Computed values

Gd2O4Sr (space group Pnma); the free ion's multiplets; free-ion μ_eff of the f ion at 300 K 7.9 μB